Computed values

(112) Zr2Ir2Zn surface in Immm; DFT (r2SCAN); vacuum work function 3.97 eV
Zr2ON2 in C2/m, C on N's site; DFT (r2SCAN); RT width of the acceptor PL band 0.46 eV
Li2RhIn in F-43m; r2SCAN+rVV10; magnetic moment 0.00 Bohr magnetons per atom
(110) inverse perovskite Ba3PbO surface in Pm-3m; r2SCAN+rVV10; vacuum work function 1.84 eV